{"compound": "BaScSnF", "space_group": "P4/nmm", "method": "vdW-DF3-opt2", "incompressibility [GPa]": 40}
{"compound": "Ge2Sn3ZnO6", "space_group": "P4mm", "system": "under 1 GPa", "method": "rVV10", "m_e* [m₀]": 0.41}
{"compound": "Sc6S2Se2Te5", "space_group": "C2/m", "method": "rev-vdW-DF2", "V/N [Å³ per atom]": 26.8}
{"compound": "BiVSe4", "space_group": "Pnna", "system": "on the lattice of BiTaSe4", "method": "HSE06 hybrid DFT", "theoretical energy band gap [eV]": 0.00}
{"compound": "Tl5AuO2Se", "space_group": "P4/mmm", "method": "r2SCAN meta-GGA", "V/N [Å³ per atom]": 28.9}
{"compound": "Hf2CSe", "space_group": "P63/mmc", "method": "SCAN", "E_form [eV/atom]": -1.30}
{"compound": "Ru3Al4", "space_group": "R-3m", "method": "DFT (PBEsol)", "density of states within about 0.2 eV of the Fermi energy [states/eV per atom]": 0.479}
{"compound": "LaPt3", "space_group": "Pm-3m", "method": "PET-OMat-S (machine-learned potential)", "incompressibility [GPa]": 134}
{"compound": "Sr4In2Zn6Sn3Ge5", "space_group": "Fmm2", "method": "HSE06 hybrid DFT", "remark": "doubtful", "density of states within about 0.4 eV of the Fermi energy [states/eV per atom]": 0.157}
{"compound": "Li2BaCrO4", "space_group": "I-42m", "system": "lattice parameters set to Li2SrCrO4 values", "method": "HSE06 hybrid DFT", "Voigt–Reuss–Hill shear modulus [GPa]": 34.44, "polycrystalline Young's modulus (Hill) [GPa]": 94.77, "C11 [GPa]": 192.9, "C12 [GPa]": 100.7, "C13 [GPa]": 90.29, "C33 [GPa]": 197.6}
{"compound": "La2TbAg", "space_group": "I4/mmm", "method": "MACE-MPA-0 (machine-learned potential)", "E_form [eV/atom]": -0.14}
{"compound": "GdYO4", "space_group": "Cm", "method": "HSE06 hybrid DFT", "directional harmonic mean hole mass ⟨1/m_h*⟩⁻¹ [m₀]": 1.281, "largest on-site spin moment [μB]": 6.842}